Relaxed structures from a DFT study of interstitial Zn at the P core of the 30° Shockley partial in AlP (F-43m)

They can include metastable forms and reference structures, such as a clean host or a free molecule. Learned potentials proposed many of the starting structures, and made any amorphous part.

The defect in the dipole's cell (Al288P288Zn, charge +1, net moment 1 μB), relaxed in r2SCAN:
577
Lattice="20.7067 -18.9869 0.9243 19.6401 18.9869 -0.847 0 0 15.4947" pbc="T T T"
P 12.073 9.089 -0.371
Al 14.333 9.872 -0.251
Al 27.746 9.879 -0.303
P 16.605 5.92 -0.204
P 23.325 5.915 -0.172
Al 18.851 6.705 -0.17
Al 25.555 6.702 -0.225
P 18.82 9.075 -0.182
P 25.523 9.072 -0.227
Al 21.06 9.861 -0.177
P 14.348 12.244 -0.224
Al 23.294 13.019 -0.171
Al 23.395 3.546 -0.118
P 21.06 12.232 -0.141
Al 16.601 13.03 -0.15
P 16.658 15.401 -0.061
P 23.321 15.393 -0.097
Al 14.66 0.386 0.034
Al 21.284 0.386 0.023
Al 18.907 16.202 -0.04
P 12.482 -0.427 0.091
Al 25.948 -2.754 0.213
Al 12.525 -2.801 0.262
P 30.562 -3.467 0.358
Al 10.356 -6.036 0.454
Al 30.546 -5.856 0.452
P 10.361 -3.708 0.461
P 8.104 -6.751 0.576
Al 5.905 -2.796 0.685
Al 32.833 -2.718 0.792
P 5.966 -0.405 0.816
Al 3.791 0.39 0.918
P 39.798 -0.408 1.029
Al 37.58 0.393 1.091
P 33.001 -0.366 1.179
P 4.06 2.766 1.168
Al 6.32 3.467 1.166
P 6.416 5.927 1.311
Al 33.311 3.615 1.417
Al 8.744 6.779 1.388
P 33.352 5.976 1.456
Al 10.966 9.924 1.538
P 11.037 2.703 1.601
P 31.086 2.921 1.571
P 13.22 5.909 1.633
Al 28.886 6.762 1.599
P 28.871 9.121 1.616
Al 13.285 3.53 1.72
P 26.676 5.927 1.705
Al 15.481 6.707 1.721
P 15.452 9.078 1.699
Al 24.407 9.856 1.718
P 29.004 -0.418 1.847
P 17.802 2.758 1.82
P 24.514 2.758 1.824
Al 20.039 3.545 1.832
Al 26.735 3.554 1.759
P 19.97 5.914 1.774
Al 22.207 6.701 1.765
P 22.174 9.071 1.756
Al 17.702 9.865 1.753
P 17.71 12.236 1.789
P 24.398 12.225 1.752
Al 19.953 13.025 1.805
P 9.203 -0.569 1.878
Al 24.65 0.39 1.932
P 20 15.399 1.89
Al 22.239 16.194 1.865
P 15.722 -0.401 2.014
P 22.427 -0.406 1.962
Al 11.313 0.347 1.987
Al 17.943 0.391 1.972
P 18.087 -16.218 2.131
Al 20.314 -15.419 2.092
P 20.329 -3.559 2.098
Al 15.844 -2.771 2.125
Al 22.562 -2.77 2.102
P 20.383 -13.046 2.167
Al 15.935 -12.236 2.225
Al 22.608 -12.243 2.169
P 15.942 -9.869 2.248
P 22.65 -9.877 2.2
Al 18.169 -9.082 2.203
Al 24.882 -9.079 2.236
P 18.152 -6.715 2.184
P 24.892 -6.715 2.212
Al 20.382 -5.926 2.167
P 13.627 -3.567 2.214
P 27.096 -3.554 2.188
Al 29.337 -2.727 2.226
Al 31.061 0.647 2.17
Al 13.672 -5.938 2.263
Al 27.136 -5.918 2.279
P 29.414 -9.861 2.373
Al 11.469 -9.105 2.374
P 11.454 -6.744 2.403
P 31.673 -6.684 2.422
Al 9.216 -2.855 2.358
Al 6.984 -5.977 2.526
Al 33.937 -5.928 2.626
P 6.994 -3.613 2.588
P 33.983 -3.56 2.713
Al 7.226 0.265 2.714
Al 36.252 -2.78 2.806
P 2.741 -0.41 2.868
Al 0.527 0.394 2.923
P 36.461 -0.414 3.005
Al 34.239 0.365 3.103
P 7.537 2.705 3.231
Zn 7.553 5.083 3.236
P 34.389 2.755 3.319
Al 32.238 6.746 3.411
Al 9.916 3.378 3.52
Al 30.033 3.681 3.543
P 9.824 5.855 3.465
P 29.993 6.03 3.53
P 12.065 9.094 3.509
Al 12.158 6.729 3.555
Al 25.558 6.711 3.645
P 25.528 9.08 3.645
Al 14.335 9.877 3.627
Al 27.754 9.882 3.567
P 14.418 2.746 3.693
P 27.856 2.759 3.686
Al 16.669 3.54 3.74
P 16.599 5.912 3.673
P 23.329 5.918 3.699
Al 18.847 6.701 3.705
P 18.819 9.072 3.691
Al 21.061 9.861 3.697
P 14.338 12.249 3.653
P 21.066 12.235 3.732
Al 16.593 13.03 3.727
Al 23.302 13.024 3.704
Al 27.965 0.374 3.819
P 21.167 2.755 3.777
Al 23.393 3.548 3.753
P 16.641 15.401 3.82
P 23.345 15.404 3.782
Al 18.889 16.2 3.837
P 19.09 -0.405 3.902
P 25.742 -0.405 3.899
Al 14.561 0.378 3.93
Al 21.306 0.388 3.887
P 21.421 -16.214 4.026
Al 23.657 -15.422 4.035
Al 19.203 -2.772 4.026
P 12.316 -0.415 4.034
Al 16.968 -15.425 4.08
P 17.037 -13.047 4.148
P 23.721 -13.047 4.114
Al 19.263 -12.25 4.112
P 19.287 -9.879 4.137
Al 21.517 -9.083 4.134
P 21.512 -6.716 4.112
Al 17.031 -5.933 4.122
Al 23.749 -5.927 4.136
P 16.981 -3.565 4.055
P 23.701 -3.562 4.06
Al 12.496 -2.786 4.147
Al 25.94 -2.761 4.094
Al 25.912 -12.195 4.173
P 26.032 -9.851 4.193
Al 14.825 -9.091 4.195
P 14.807 -6.725 4.182
P 28.3 -6.69 4.241
P 30.574 -3.457 4.228
P 12.602 -9.885 4.28
Al 28.286 -9.064 4.298
Al 10.318 -5.937 4.337
Al 30.55 -5.85 4.329
P 8.098 -6.74 4.448
P 10.273 -3.546 4.357
Al 5.944 -2.802 4.563
Al 32.867 -2.746 4.656
P 6.146 -0.404 4.711
Al 3.899 0.375 4.797
Al 31.124 0.646 4.763
P 39.742 -0.409 4.912
Al 37.526 0.395 4.979
P 4.07 2.756 5.045
P 33.191 -0.428 5.072
Al 6.317 3.462 5.208
P 6.417 5.913 5.201
Al 33.334 3.619 5.281
P 33.36 5.979 5.33
Al 8.725 6.736 5.433
Al 10.956 9.917 5.434
P 11.011 2.665 5.54
P 31.127 2.901 5.457
P 13.205 5.893 5.528
Al 28.881 6.766 5.481
P 28.869 9.122 5.492
Al 13.277 3.509 5.606
Al 26.726 3.556 5.609
P 19.972 5.914 5.646
P 26.671 5.928 5.575
Al 15.472 6.699 5.595
Al 22.209 6.699 5.637
P 15.448 9.071 5.573
P 22.173 9.068 5.63
Al 24.407 9.85 5.592
Al 17.7 9.86 5.626
P 24.394 12.219 5.629
P 17.81 2.758 5.691
P 24.506 2.758 5.693
Al 20.046 3.545 5.705
P 17.709 12.231 5.659
Al 19.951 13.023 5.676
Al 22.232 16.198 5.734
P 15.759 -0.411 5.835
P 22.408 -0.409 5.844
P 29.183 -0.354 5.753
Al 17.971 0.391 5.82
Al 24.622 0.39 5.816
P 19.997 15.397 5.756
P 18.071 -16.217 6.005
Al 20.301 -15.417 5.972
P 20.379 -13.043 6.044
Al 20.382 -5.927 6.045
P 20.328 -3.561 5.977
Al 15.86 -2.781 5.984
Al 22.559 -2.772 5.979
Al 11.245 0.326 6.041
Al 15.941 -12.234 6.099
Al 22.604 -12.236 6.058
P 15.944 -9.868 6.126
P 22.65 -9.87 6.075
Al 18.17 -9.083 6.08
Al 24.884 -9.071 6.126
P 18.153 -6.715 6.063
P 24.9 -6.706 6.088
Al 13.684 -5.957 6.122
P 13.646 -3.588 6.056
P 27.12 -3.533 6.059
Al 29.366 -2.691 6.1
Al 11.473 -9.125 6.221
P 11.466 -6.768 6.219
Al 27.146 -5.903 6.157
P 29.412 -9.889 6.254
P 31.667 -6.69 6.298
Al 6.981 -5.994 6.407
Al 9.205 -2.914 6.4
Al 33.931 -5.93 6.513
P 6.976 -3.63 6.49
P 33.969 -3.561 6.61
Al 36.237 -2.774 6.691
P 2.739 -0.406 6.702
Al 0.526 0.397 6.767
Al 7.113 0.383 6.753
P 36.421 -0.405 6.916
Al 34.201 0.416 7.038
P 9.21 -0.599 7.083
P 7.515 2.73 7.097
P 34.392 2.786 7.206
Al 32.235 6.747 7.284
Al 9.818 3.466 7.391
Al 30.008 3.635 7.393
P 9.826 5.862 7.357
P 29.999 5.996 7.395
Al 12.079 6.706 7.444
P 12.071 9.086 7.385
Al 27.746 9.868 7.444
P 16.604 5.92 7.545
Al 25.555 6.699 7.522
P 25.522 9.068 7.52
Al 14.33 9.871 7.502
P 14.346 12.242 7.525
Al 27.986 0.418 7.636
P 14.442 2.752 7.567
P 27.824 2.781 7.551
Al 23.396 3.545 7.629
Al 16.682 3.552 7.611
P 23.325 5.914 7.575
Al 18.85 6.704 7.577
P 18.818 9.073 7.565
Al 21.059 9.858 7.571
P 21.056 12.229 7.607
Al 16.598 13.029 7.599
Al 23.289 13.012 7.578
P 25.767 -0.396 7.747
P 21.167 2.754 7.653
P 16.652 15.399 7.687
P 23.306 15.385 7.655
Al 18.9 16.201 7.711
P 19.069 -0.403 7.784
Al 14.705 0.391 7.774
Al 21.292 0.386 7.77
P 21.419 -16.213 7.896
Al 23.658 -15.423 7.92
P 16.972 -3.562 7.934
P 23.708 -3.557 7.932
Al 19.197 -2.77 7.902
P 12.541 -0.458 7.853
Al 16.974 -15.417 7.962
P 17.039 -13.042 8.025
P 23.743 -13.046 7.981
Al 19.265 -12.247 7.991
P 19.291 -9.876 8.013
Al 21.521 -9.082 8.013
P 21.516 -6.715 7.987
Al 17.026 -5.932 7.999
Al 23.753 -5.923 8.012
Al 12.564 -2.837 8.012
Al 25.948 -2.754 7.961
Al 25.959 -12.233 8.123
P 26.038 -9.876 8.062
Al 14.818 -9.092 8.071
P 14.799 -6.724 8.061
P 28.296 -6.697 8.115
P 30.561 -3.469 8.107
P 12.589 -9.875 8.157
Al 28.288 -9.074 8.179
Al 10.366 -6.09 8.195
Al 30.544 -5.857 8.206
P 10.402 -3.763 8.199
P 8.104 -6.762 8.321
Al 5.884 -2.808 8.441
Al 32.832 -2.718 8.541
P 5.924 -0.421 8.595
Al 3.765 0.415 8.685
P 39.784 -0.409 8.781
Al 37.57 0.394 8.84
P 33.001 -0.366 8.926
P 4.081 2.777 8.922
Al 6.354 3.532 9.014
P 6.429 5.913 9.08
Al 33.311 3.614 9.166
P 33.352 5.976 9.206
P 31.085 2.921 9.319
Al 8.687 6.7 9.255
Al 28.886 6.758 9.346
Al 10.949 9.91 9.301
P 9.26 -0.604 9.367
P 11.039 2.709 9.36
P 13.224 5.916 9.393
P 15.453 9.079 9.448
P 28.871 9.116 9.364
Al 13.284 3.542 9.469
Al 26.735 3.552 9.507
P 19.972 5.915 9.52
P 26.675 5.925 9.453
Al 15.477 6.708 9.471
Al 22.208 6.701 9.511
P 22.175 9.071 9.503
Al 17.702 9.865 9.501
Al 24.409 9.854 9.465
P 17.71 12.236 9.537
P 24.401 12.224 9.498
P 29.003 -0.418 9.595
P 17.808 2.759 9.568
P 24.514 2.757 9.572
Al 20.043 3.546 9.579
Al 19.951 13.025 9.554
P 19.995 15.398 9.638
Al 22.231 16.197 9.617
P 22.427 -0.406 9.713
Al 11.373 0.367 9.706
Al 17.962 0.393 9.717
Al 24.65 0.39 9.681
Al 20.308 -15.417 9.848
P 20.331 -3.559 9.848
P 15.747 -0.404 9.755
P 18.081 -16.217 9.88
P 20.387 -13.044 9.916
Al 22.619 -12.248 9.932
P 22.654 -9.879 9.949
P 18.153 -6.715 9.935
Al 20.384 -5.926 9.918
P 27.096 -3.555 9.936
Al 15.862 -2.775 9.871
Al 22.564 -2.771 9.851
Al 31.061 0.647 9.919
Al 15.935 -12.237 9.975
P 15.942 -9.87 9.999
Al 18.169 -9.083 9.953
Al 24.891 -9.087 9.999
P 24.894 -6.72 9.96
Al 13.683 -5.955 10.01
Al 27.136 -5.919 10.03
P 13.65 -3.585 9.964
Al 29.336 -2.727 9.974
P 29.413 -9.904 10.127
Al 11.474 -9.124 10.121
P 11.467 -6.768 10.146
Al 9.237 -2.916 10.055
P 31.67 -6.692 10.171
Al 6.989 -5.983 10.272
P 7.003 -3.617 10.326
Al 33.932 -5.932 10.376
Al 7.247 0.367 10.404
P 33.98 -3.563 10.461
Al 36.248 -2.781 10.556
P 2.718 -0.41 10.618
Al 0.513 0.4 10.674
P 36.456 -0.414 10.755
Al 34.236 0.365 10.852
P 7.554 2.703 10.915
P 34.387 2.755 11.069
Al 9.838 3.461 11.234
P 9.828 5.859 11.201
Al 32.238 6.747 11.163
Al 30.032 3.682 11.291
P 29.993 6.031 11.279
Al 12.076 6.7 11.305
P 12.072 9.084 11.255
Al 27.754 9.882 11.315
P 14.423 2.755 11.438
P 27.855 2.759 11.434
P 16.606 5.916 11.419
P 23.329 5.918 11.447
Al 25.558 6.711 11.393
P 18.823 9.074 11.438
P 25.528 9.08 11.392
Al 14.327 9.875 11.373
Al 21.063 9.862 11.444
P 14.34 12.249 11.4
P 21.167 2.756 11.525
Al 16.67 3.545 11.487
Al 23.393 3.548 11.501
Al 18.85 6.703 11.452
P 21.069 12.236 11.479
Al 16.592 13.031 11.475
Al 23.305 13.025 11.45
P 23.353 15.402 11.521
P 25.742 -0.404 11.647
Al 21.306 0.389 11.638
Al 27.965 0.374 11.567
P 16.641 15.402 11.568
Al 18.889 16.201 11.586
P 12.346 -0.419 11.73
P 19.089 -0.403 11.656
Al 14.578 0.388 11.655
P 21.423 -16.212 11.774
Al 16.965 -15.424 11.83
Al 23.666 -15.418 11.786
P 16.981 -3.563 11.81
P 23.701 -3.564 11.809
Al 19.204 -2.77 11.777
Al 25.939 -2.761 11.841
P 17.038 -13.046 11.897
P 23.75 -13.043 11.864
Al 19.266 -12.25 11.861
Al 25.992 -12.253 11.926
P 19.289 -9.878 11.887
P 26.037 -9.879 11.94
Al 14.825 -9.091 11.947
Al 21.521 -9.086 11.883
P 14.807 -6.726 11.938
P 21.513 -6.718 11.862
Al 17.031 -5.931 11.873
Al 23.751 -5.93 11.884
Al 12.504 -2.79 11.881
P 12.602 -9.884 12.036
Al 28.286 -9.076 12.038
P 28.3 -6.695 11.987
P 30.573 -3.458 11.976
Al 10.323 -5.946 12.066
Al 30.547 -5.853 12.075
P 10.286 -3.56 12.061
P 8.101 -6.74 12.195
Al 5.953 -2.794 12.305
Al 32.866 -2.747 12.404
P 6.166 -0.412 12.39
Al 3.927 0.385 12.512
Al 31.124 0.647 12.511
P 39.738 -0.409 12.664
Al 37.524 0.395 12.729
P 33.19 -0.428 12.822
P 4.112 2.761 12.778
Al 6.378 3.515 12.837
P 6.44 5.903 12.929
Al 33.334 3.621 13.031
P 33.359 5.981 13.082
Al 8.694 6.697 13.091
P 11.015 2.704 13.236
P 31.127 2.901 13.205
Al 28.881 6.77 13.23
P 28.868 9.127 13.241
Al 10.951 9.912 13.164
Al 13.266 3.53 13.345
P 13.222 5.908 13.261
P 26.671 5.93 13.323
Al 15.474 6.704 13.34
P 15.454 9.076 13.317
Al 24.408 9.854 13.34
P 17.807 2.759 13.44
P 24.506 2.759 13.442
Al 26.726 3.557 13.358
P 19.973 5.915 13.395
Al 22.209 6.7 13.385
P 22.175 9.07 13.377
Al 17.702 9.864 13.372
P 17.714 12.235 13.406
P 24.399 12.222 13.375
Al 19.956 13.026 13.422
P 29.183 -0.354 13.5
Al 20.043 3.545 13.453
P 20.006 15.4 13.501
Al 22.245 16.2 13.474
P 15.738 -0.403 13.587
P 22.406 -0.409 13.594
Al 17.955 0.392 13.57
Al 24.621 0.391 13.564
Al 20.303 -15.418 13.715
P 20.326 -3.56 13.727
Al 15.847 -2.773 13.733
Al 22.558 -2.772 13.727
Al 11.243 0.361 13.685
P 18.072 -16.217 13.753
P 20.384 -13.044 13.791
Al 15.94 -12.232 13.848
Al 22.615 -12.244 13.791
P 22.655 -9.874 13.823
Al 18.17 -9.081 13.828
P 18.151 -6.714 13.813
P 24.902 -6.711 13.835
Al 20.381 -5.927 13.792
P 13.631 -3.575 13.81
P 27.12 -3.532 13.806
Al 29.366 -2.691 13.846
P 15.943 -9.866 13.877
Al 24.893 -9.08 13.858
Al 13.676 -5.944 13.872
Al 27.146 -5.902 13.897
P 29.415 -9.906 13.992
Al 11.468 -9.107 13.973
P 11.456 -6.747 13.973
P 31.668 -6.691 14.043
Al 9.219 -2.869 14.092
Al 6.985 -5.981 14.154
P 6.992 -3.621 14.227
Al 33.93 -5.93 14.257
P 33.97 -3.561 14.358
Al 36.238 -2.774 14.439
P 2.759 -0.404 14.425
Al 7.174 0.368 14.427
P 9.263 -0.572 14.467
Al 0.543 0.396 14.507
P 36.422 -0.405 14.666
Al 34.202 0.415 14.786
P 7.527 2.729 14.788
P 34.393 2.786 14.953
P 9.838 5.854 15.049
Al 32.233 6.756 15.033
Al 9.823 3.45 15.106
Al 30.008 3.637 15.14
P 29.999 5.999 15.143
Al 12.087 6.707 15.165
P 14.434 2.754 15.308
P 27.825 2.782 15.298
Al 27.987 0.419 15.384
P 21.165 2.754 15.401
Al 16.673 3.551 15.358
P 19.058 -0.401 15.534
P 25.768 -0.396 15.494
P 21.429 -16.215 15.637
Al 23.671 -15.429 15.629
Al 19.189 -2.769 15.65
Al 16.975 -15.417 15.709
P 23.743 -13.051 15.732
Al 19.265 -12.248 15.733
Al 25.959 -12.235 15.706
P 21.517 -6.715 15.734
Al 17.019 -5.926 15.746
P 16.962 -3.556 15.682
P 23.709 -3.557 15.679
P 17.04 -13.042 15.772
P 19.291 -9.877 15.76
P 26.038 -9.878 15.814
Al 14.814 -9.083 15.819
Al 21.521 -9.082 15.753
P 14.791 -6.714 15.811
Al 23.753 -5.923 15.754
P 12.585 -9.864 15.907
Al 28.286 -9.067 15.889
P 28.296 -6.692 15.859
